Simulation summary

At the PBE level, SrZrO3 [Imma] (-2.4% biaxial strain in the (001) plane) shows a strain energy of 14.81 meV atom⁻¹ and an average in-plane normal stress (+ tensile, − compressive) of -7.078 GPa.

At the PBEsol level, SbGa<sub>2</sub>Al<sub>3</sub>N<sub>6</sub> [Cm] (remark: doubtful: the cells may differ in a second way, such as a distortion that only some of them made, so their differences needn't come from the stated change) shows an atomic volume of 11.9 Å³ per atom.